## amorphous InGaZnO<sub>4</sub> quenched at 270 K/ps, O atom (bonded to 1 In, 2 Ga and 1 Zn at 1.90 to 2.47 Å), quenched structure 1, no defects
LAK on r²SCAN geometries results
remark: such values missed their lab check; a learned potential made the glass
C_Q (e²qQ/h) of ¹⁷O: 2.44 MHz

## gas-phase dissociative ionization e⁻ + PMe2(NHMe) → PMe(NHMe)⁺ + CH3 + 2 e⁻
CCSD(T)//ωB97X-D3(BJ) results
remark: not checked against measurements
thermochemical threshold at 0 K: 9.33 eV

## Ir (Fm-3m, no. 225), one hydrogen atom captured by a single vacancy, equilibrated vacancies, P_H<sub>2</sub> = 1 bar, provided no compound phase forms
r²SCAN+rVV10 on rescaled r²SCAN geometries results
remark: not checked against measurements
log10 of the hydrogen solubility (atoms per host atom) at 100 °C: -27.1
log10 of the hydrogen solubility (atoms per host atom) at 400 °C: -16.2
log10 of the hydrogen solubility (atoms per host atom) at 800 °C: -11.0

## α-quartz SiO<sub>2</sub>, substitutional S on the O site (S<sub>O</sub>), ground-state configuration in each charge state
HSE06 results
remark: the supercell may bias an open shell's anisotropy; not checked against measurements
Fermi level above E<sub>V</sub> at which the stable charge state changes between +1 and 0, for a hydrostatic volume change of -1.5%: 1.537 eV
Fermi level above E<sub>V</sub> at which the stable charge state changes between +1 and 0, for a hydrostatic volume change of +1.5%: 1.482 eV
defect level E(+1/0) − E<sub>v</sub>, (001) biaxial strain of -2%: 1.589 eV
defect level E(+1/0) − E<sub>v</sub>, (001) biaxial strain of +2%: 1.408 eV
defect level E(+1/0) − E<sub>v</sub> in the most stable orientation, uniaxially stressed along [100] to -1% strain: 1.531 eV
defect level E(+1/0) − E<sub>v</sub> in the most stable orientation, uniaxially stressed along [100] to +1% strain: 1.484 eV

## restructured bare (001) surface of monoclinic HfO<sub>2</sub> following uptake of 0.9 HBr per nm², surface unit cell of 1.05 nm²
rev-vdW-DF2//r²SCAN+rVV10 results
vacuum-level shift ΔE<sub>vac</sub> from the unmodified surface, with the slab-interior potential as reference: -0.29 eV

## clean (110) facet of W, reaction Mo(C6H6)2 → C12H11Mo* + H* (by C-H scission) at a full inhibitor layer of bis(dimethylamino)dimethylsilane (bound by SiMe2(NMe2)2 → SiC4H12N* + C2H6N*; 1.3 per nm²), less one molecule per cell,, 1.48 nm² surface unit cell
optB88-vdW//r²SCAN+rVV10 results
remark: not checked against measurements; a structure isn't fully relaxed
apparent barrier (transition state vs. separated reactants): -2.92 eV
shift of the transition-state energy by the inhibitor, inhibited less uninhibited surface, each at its best site: -0.06 eV
final-state energy with products adsorbed, relative to reactants at infinite separation: -3.55 eV

## H-terminated Si(100)-(2×1), one H per surface dimer atom, reaction Si-H* + HfCp2Cl2 → Si-Cl* + HfH(C5H5)2Cl (HfCp2Cl2 = dichlorobis(cyclopentadienyl)hafnium), 1.18 nm² slab cell, gas phase at 10 Pa
transition-state theory on optB88-vdW//r²SCAN+rVV10 results
remark: r2SCAN+rVV10 missed its lab check on sticking probabilities
log10 of the net turnover frequency in s⁻¹ at 150 °C, neglecting competing reactions: -8.9
log10 of the net turnover frequency in s⁻¹ at 250 °C, neglecting competing reactions: -7.5
log10 of the net turnover frequency in s⁻¹ at 350 °C, neglecting competing reactions: -6.6
log10 of the net turnover frequency in s⁻¹ at 450 °C, neglecting competing reactions: -5.8

## the gas-phase reaction Al(C2H5)2(CH3O) → AlH(C2H5)2 + HCHO
transition-state theory on CCSD(T)//PBE0-D3(BJ) with Lindemann falloff results
remark: the same calculation in ωB97M-V missed its lab check on main-group rates; the saddle lies below the separated products
log10(k<sub>uni</sub>/s⁻¹) at 300 °C, 100 Pa N<sub>2</sub> buffer gas: -4.5